Task: estimate the G0W0 from r2SCAN + r2SCAN relaxation energies result for a Hᵢ center in ordered Ga₀.₇₅Al₀.₂₅P [#215] (ordered phase of the alloy) (remark: a lower state may be missing; not converged with the cell's size; not checked against measurements).
Answer: charge-state transition level (1+/1-) referenced to the VBM 1.43 eV

Q: What does DD-RSH-CAM + a hydrogenic model with r2SCAN's band mass give for Te on P's site in zinc-blende AlP [F-43m] (remark: this method missed its lab check)?
A: The charge-state transition level (1+/0) referenced to the VBM is 2.44 eV and the charge-state transition level (1+/0) under the CBM is 0.05 eV.

Q: What does DD-r2SCAN give for a v_{Ge}-Oᵢ pair in zinc-blende Si₀.₅Ge₀.₅ [#216] (ordered-alloy cell, spin magnetization 0 μB with defect charge 0 and 1 μB with defect charge -1, defect charge -1 taken in a metastable atomic arrangement)?
A: The charge-state transition level (0/1-) referenced to the VBM is 0.58 eV and the charge-state transition level (0/1-) under the CBM is 0.52 eV.

Task: estimate the DD-RSH-CAM result for a Se_{O} center in wurtzite beryllium monoxide (remark: an unsure finite-size correction; the carriers may be the host's own; a charge may not be stable; the host's gap may be too wide).
Answer: charge-state transition level (6+/4+) referenced to the VBM 1.81 eV and charge-state transition level (6+/4+) under the CBM 9.85 eV

Q: What does HSE06 give for Sn on Ga's site next to a vacancy of Ga in InGaZnO4 [P2/m] (with its cations ordered, net spin 2 μB at charge 0 and 1 μB at charge -1) (remark: one charge is never the lowest (negative U); the spin is unsure)?
A: The charge-state transition level (0/1-) referenced to the VBM is 1.09 eV and the charge-state transition level (0/1-) under the CBM is 1.93 eV.

Q: What does DD-RSH-CAM give for interstitial B in Al4Sb3As [P-43m] (an ordered alloy) (remark: a lower state may be missing; spin-orbit coupling matters here, and is left out; a charge may not be stable; this method missed its lab check)?
A: The charge-state transition level (1+/0) referenced to the VBM is 1.01 eV, the charge-state transition level (1+/0) under the CBM is 0.46 eV, the charge-state transition level (0/1-) referenced to the VBM is 1.07 eV and the charge-state transition level (0/1-) under the CBM is 0.41 eV.

Task: estimate the HISS result for a Pt_{Ti} center in antiferrodistortive strontium titanium trioxide (spin-polarized, total moment 1 μB at charge state +1 and 0 μB at charge state 0) (remark: depends on the cell's size; the host itself traps this carrier about as well; may include a distortion of the host itself; this method missed its lab check).
Answer: charge-state transition level (1+/0) referenced to the VBM 0.81 eV and charge-state transition level (1+/0) under the CBM 3.25 eV

Task: estimate the PBEsol on r2SCAN geometries result for interstitial Nb in amorphous Si₃N₄ (mean of per-cell minimum-energy sites) (remark: not checked against measurements; a learned potential made the glass; the guest binds to a flaw of the glass in some cells; this method may prefer other sites).
Answer: charge-state transition level (3+/2+) referenced to the VBM 0.06 eV, charge-state transition level (2+/1+) referenced to the VBM 1.11 eV and charge-state transition level (1+/0) referenced to the VBM 1.68 eV

Q: What does DD-RSH-CAM give for a W_{Si} center in hafnon (hafnium(IV) silicate) (remark: spin-orbit coupling matters here, and is left out; less sure for a partly filled d or f shell)?
A: The charge-state transition level (1-/4-) referenced to the VBM is 7.49 eV and the charge-state transition level (1-/4-) under the CBM is 1.40 eV.

Task: estimate the r2SCAN result for a C_{Si}-Fᵢ pair in α-quartz silicon(IV) oxide (spin-polarized, total moment 0 μB at charge state +1 and 1 μB at charge state 0) (remark: the same atoms are lower as another defect; it has rearranged away from the named sites; this method missed its lab check).
Answer: charge-state transition level (1+/0) referenced to the VBM 2.11 eV and charge-state transition level (1+/0) under the CBM 4.50 eV

Task: estimate the r2SCAN with HSE06 band edges result for interstitial Ti in InAl3P4 [P-43m] (an ordered alloy) (remark: a lower state may be missing; less sure for a partly filled d or f shell; an unsure finite-size correction; the host's gap may be too narrow).
Answer: charge-state transition level (3+/2+) referenced to the VBM 0.53 eV and charge-state transition level (3+/2+) under the CBM 1.87 eV

Q: What does r2SCAN+rVV10 + spin-orbit coupling give for Sn on B's site beside O on N's site in free-standing monolayer h-BN (remark: such values missed their lab check)?
A: The charge-state transition level (1+/0) referenced to the VBM is -0.50 eV, the absolute (+1/0) transition level (vacuum level = 0) is -6.54 eV, the charge-state transition level (0/1-) referenced to the VBM is 4.56 eV and the absolute (0/-1) transition level (vacuum level = 0) is -1.48 eV.

Q: What does HSE06 give for a La_{Hf}-W_{Hf} pair in monoclinic hafnium(IV) oxide (most stable geometry for each charge state) (remark: not checked against measurements)?
A: The charge-state transition level (1+/0) referenced to the VBM is 3.10 eV, the pressure coefficient of ε(+1/0) − EV is -2 meV/GPa and the pressure dependence of the (+1/0) level depth below EC, d(EC − ET)/dP is 2 meV/GPa.

Task: estimate the HSE06 result for a Si_{Al}-v_{N} pair in wurtzite aluminium nitride (spin magnetic moments of 1 and 0 μB in charge states +3 and +2, respectively, metastable in charge state +3) (remark: one charge is never the lowest (negative U); the pair isn't bound at some charges).
Answer: charge-state transition level (3+/2+) referenced to the VBM 0.42 eV and charge-state transition level (3+/2+) under the CBM 5.17 eV

Task: estimate the HSE06 result for a Si_{Mo} center in 3R-moly disulfide.
Answer: charge-state transition level (0/1-) referenced to the VBM 0.19 eV

Task: estimate the DD-r2SCAN result for Os on Ga's site in zinc-blende GaP [F-43m] (net spin 2 μB at charge -1 and 3 μB at charge -2) (remark: the spin is unsure).
Answer: charge-state transition level (1-/2-) referenced to the VBM 1.98 eV and charge-state transition level (1-/2-) under the CBM 0.38 eV

Q: What does HSE06 give for a Pb_{Ga} center in ordered Ga₀.₂₅Al₀.₇₅P [#215] (ordered phase of the alloy) (remark: spin-orbit coupling matters here, and is left out; this method missed its lab check)?
A: The charge-state transition level (1+/0) referenced to the VBM is 1.76 eV, the charge-state transition level (1+/0) under the CBM is 0.54 eV, the charge-state transition level (0/1-) referenced to the VBM is 2.12 eV and the charge-state transition level (0/1-) under the CBM is 0.18 eV.

Q: What does HSE06 give for an Ir_{Ga} center in hexagonal gallium mononitride (most stable geometry for each charge state) (remark: not checked against measurements)?
A: The charge-state transition level (1+/0) referenced to the VBM is 1.94 eV, the pressure coefficient of ε(+1/0) − EV is 4 meV/GPa and the pressure dependence of the (+1/0) level depth below EC, d(EC − ET)/dP is 34 meV/GPa.

Q: What does r2SCAN give for an Al_{Hf}-W_{Hf} pair in ordered Hf₀.₅Zr₀.₅O₂ [#7] (ordered alloy, lowest-energy configuration for each charge state) (remark: not checked against measurements)?
A: The charge-state transition level (1+/0) referenced to the VBM is 2.73 eV, the pressure coefficient of ε(+1/0) − EV is 5 meV/GPa and the pressure dependence of the (+1/0) level depth below EC, d(EC − ET)/dP is 8 meV/GPa.

Q: What does HSE06 give for a Ga_{Ta} center in LiNbO3-type lithium metatantalate (remark: the host's gap is unsure)?
A: The charge-state transition level (3+/2+) referenced to the VBM is 1.26 eV, the charge-state transition level (3+/2+) under the CBM is 4.16 eV, the charge-state transition level (2+/2-) referenced to the VBM is 1.52 eV and the charge-state transition level (2+/2-) under the CBM is 3.91 eV.

Q: What does r2SCAN with HSE06 band edges give for a Pt_{Cd} center in cubic cadmium monosulfide [#216] (remark: spin-orbit coupling matters here, and is left out; less sure for a partly filled d or f shell)?
A: The charge-state transition level (1+/0) referenced to the VBM is 0.95 eV, the charge-state transition level (1+/0) under the CBM is 1.16 eV, the charge-state transition level (0/1-) referenced to the VBM is 1.76 eV and the charge-state transition level (0/1-) under the CBM is 0.34 eV.

Task: estimate the HSE06 on r2SCAN geometries result for interstitial V in amorphous Si₃N₄ (mean of per-cell minimum-energy sites) (remark: not checked against measurements; a learned potential made the glass; the guest binds to a flaw of the glass in some cells; charge or spin leaves the guest in some cells; inside a band).
Answer: charge-state transition level (4+/3+) referenced to the VBM -0.53 eV

Task: estimate the HSE06 result for a C_{Si}-Hf_{Si} pair in beta-trisilicon tetranitride [#176] (most stable geometry for each charge state) (remark: its two charges lie on unlike sites or axes; not checked against measurements).
Answer: charge-state transition level (1+/0) referenced to the VBM 0.70 eV, pressure coefficient of ε(+1/0) − EV -12 meV/GPa and pressure dependence of the (+1/0) level depth below EC, d(EC − ET)/dP 26 meV/GPa

Q: What does DD-PBE0 on r2SCAN geometries give for interstitial Mn in amorphous InGaZnO₄ (mean of per-cell minimum-energy sites) (remark: not checked against measurements; a learned potential made the glass)?
A: The charge-state transition level (4+/3+) referenced to the VBM is 1.02 eV.